Simulation summary

Task: estimate the DFT-LDA result for tetragonal V<sub>2</sub>In (space group No. 139) (under biaxial strain of -3% in the (001) plane, other dimensions fixed).
Answer: calculated VBM–CBM gap 0.00 eV

Q: What does DFT-LDA give for 2H-CrS<sub>2</sub> (remark: without LO-TO splitting)?
A: The highest Γ-point phonon frequency is 532 cm⁻¹.

Task: estimate the GGA-PBEsol result for tetragonal Ga<sub>6</sub>P<sub>2</sub>As<sub>3</sub>Sb (space group No. 115) (+1% (001) biaxial strain).
Answer: strain energy per atom 1.601 meV/atom and mean in-plane stress (negative in compression) 1.117 GPa

Q: What does PET-OMAD-S (machine-learned potential) give for rhombohedral ordered Sn<sub>0.5</sub>Ge<sub>0.25</sub>Si<sub>0.25</sub> (space group No. 160) (+1.5% (0001) biaxial strain)?
A: The atomic volume is 28.3 Å3/atom.